CaRhBi [Pnma]; DFT-r2SCAN; density of states within about 0.4 eV of the Fermi level: 0.577 states/eV per atom
SrRh2Sn2 intermetallic [P4/nmm, No. 129], neutral rhodium-on-tin antisite defect (4-fold site), 30 atoms/cell; SOGGA; density of states within about 0.4 eV of the Fermi level: 0.615 states/eV per atom
calcium carbide CaC6 [P63/mmc, No. 194], zirconium atom occupying a calcium lattice site, 1 out of 8; MS-B86bl; density of states within about 0.4 eV of the Fermi level: 0.178 states/eV per atom
UPd2Ga intermetallic [Pnma, No. 62]; DFT (LDA); density of states within about 0.4 eV of the Fermi level: 1.935 states/eV per atom; spin polarisation near the Fermi level: 65.23 %; largest spin moment on one atom: 1.762 μB
C15 terbium dialuminide, yttrium atom occupying a terbium lattice site, 1 out of 8; DFT-PBEsol; density of states within about 0.4 eV of the Fermi level: 2.200 states/eV per atom; spin polarisation near the Fermi level: -76.29 %; net spin moment of the cell: 43.68 μB; largest spin moment on one atom: 6.047 μB
hafnium copper arsenide Hf2CuAs4 [P-4m2, No. 115], nickel atom occupying a copper lattice site, 1 out of 4; DFT-PBEsol; density of states within about 0.4 eV of the Fermi level: 0.259 states/eV per atom
BaIrIn4 [Pmma], Pb substituting for In (next to 2 Ir), 1 in 16; DFT (LDA); density of states within about 0.4 eV of the Fermi level: 0.332 states/eV per atom
V3B2 [P4/mbm], Au substituting for V (12-fold site), 1 in 18; HISS; density of states within about 0.4 eV of the Fermi level: 0.272 states/eV per atom
LaYBi intermetallic [I4/mmm, No. 139]; v2-sregTM; density of states within about 0.4 eV of the Fermi level: 0.982 states/eV per atom
Ti3NSe [Cmcm], Te substituting for Se, 1 in 6; DFT-r2SCAN; density of states within about 0.4 eV of the Fermi level: 0.613 states/eV per atom
strontium iron rhodium arsenide SrFeRhAs2 [I-4m2, No. 119], neutral arsenic-on-iron antisite defect, 25 atoms/cell; MS-B86bl; density of states within about 0.4 eV of the Fermi level: 0.522 states/eV per atom
CaRh2GaSi [I4mm], As substituting for Si, 1 in 5; BLYP; density of states within about 0.4 eV of the Fermi level: 0.391 states/eV per atom
MnPd3Au2Ni6 intermetallic [Pmm2, No. 25]; DFT-r2SCAN; density of states within about 0.4 eV of the Fermi level: 0.896 states/eV per atom; spin polarisation near the Fermi level: -63.28 %; largest spin moment on one atom: 3.726 μB
Ta3Cr8Ga [P3m1], neutral Cr vacancy (site 2 of 4), 36-atom cell; r2SCAN+rVV10; density of states within about 0.4 eV of the Fermi level: 0.806 states/eV per atom
gold antimonide AuSb [Pnma, No. 62], bismuth atom occupying an antimony lattice site, 1 out of 16; DFT-HSE06; density of states within about 0.4 eV of the Fermi level: 0.313 states/eV per atom
Co2Fe3Ni3 intermetallic [P4mm, No. 99]; DFT-PBEsol; density of states within about 0.4 eV of the Fermi level: 1.148 states/eV per atom; spin polarisation near the Fermi level: -32.13 %; largest spin moment on one atom: 2.614 μB
Hf6ZrCN6 [Cm, No. 8], phosphorus atom occupying a nitrogen lattice site (site 2 of 6), 1 out of 18; HSE03; density of states within about 0.4 eV of the Fermi level: 0.249 states/eV per atom
Mn2CoS2O4 [Cm, No. 8]; r2SCAN+rVV10; density of states within about 0.4 eV of the Fermi level: 0.298 states/eV per atom; spin polarisation near the Fermi level: -29.55 %; largest spin moment on one atom: 2.738 μB
MnCo2Ge [Fm-3m], Sn substituting for Mn, 1 in 8; DFT-r2SCAN; density of states within about 0.4 eV of the Fermi level: 0.368 states/eV per atom; spin polarisation near the Fermi level: 51.15 %; net spin moment of the cell: 37.29 μB; largest spin moment on one atom: 3.359 μB
manganese cobalt germanide Mn5Co6Ge [Immm, No. 71]; DFT-PBEsol; density of states within about 0.4 eV of the Fermi level: 0.655 states/eV per atom; spin polarisation near the Fermi level: 77.30 %; largest spin moment on one atom: 2.792 μB
AlB2-type VB2 [P6/mmm], S substituting for B, 1 in 16; SCAN; density of states within about 0.4 eV of the Fermi level: 0.499 states/eV per atom
MnCr2TeO8 [Cmmm, No. 65]; DFT-r2SCAN (remark: not the ground state); density of states within about 0.4 eV of the Fermi level: 0.252 states/eV per atom; spin polarisation near the Fermi level: 50.61 %; largest spin moment on one atom: 2.750 μB
Sc3Au2Al2Zn2 [Cm]; LDA (VWN); density of states within about 0.4 eV of the Fermi level: 0.640 states/eV per atom
A15 Nb3Au, molybdenum atom occupying a gold lattice site, 1 out of 8; DFT-r2SCAN; density of states within about 0.4 eV of the Fermi level: 1.040 states/eV per atom
TaWIr6 intermetallic [P4/mmm, No. 123], neutral tantalum-on-iridium antisite defect (site 1 of 2), 32 atoms/cell; SOGGA; density of states within about 0.4 eV of the Fermi level: 0.471 states/eV per atom
cobalt nickel silicide Co3NiSi4 [P4/mmm, No. 123], iron atom occupying a cobalt lattice site (site 3 of 3), 8.33% Fe doping; DFT-PBEsol; density of states within about 0.4 eV of the Fermi level: 0.655 states/eV per atom; spin polarisation near the Fermi level: -14.74 %; net spin moment of the cell: 3.639 μB; largest spin moment on one atom: 0.890 μB
Ru2RhAl3 [P4/mmm], Ag substituting for Rh, 1 in 4; rMS-RPBEl; density of states within about 0.4 eV of the Fermi level: 0.499 states/eV per atom
Ti5Si3 (pentatitanium trisilicide) [I4/mcm, No. 140]; DFT (LDA); density of states within about 0.4 eV of the Fermi level: 1.076 states/eV per atom
calcium copper aluminum germanide Ca2Cu3AlGe4 [P-4m2, No. 115]; DFT-r2SCAN; density of states within about 0.4 eV of the Fermi level: 0.254 states/eV per atom
body-centered cubic vanadium, platinum at a substitutional site, 6.25% Pt doping; DFT-PBEsol; density of states within about 0.4 eV of the Fermi level: 1.320 states/eV per atom
TaWSSe3 [Cm, No. 8], scandium atom occupying a tantalum lattice site (next to 1 S and 5 Se), 1 out of 4; r2SCAN+D3(BJ); density of states within about 0.4 eV of the Fermi level: 0.218 states/eV per atom
TiPtSe3Te [P3m1, No. 156], neutral hydrogen at an interstitial site, 24 atoms/cell; r2SCAN+D3(BJ); density of states within about 0.4 eV of the Fermi level: 0.460 states/eV per atom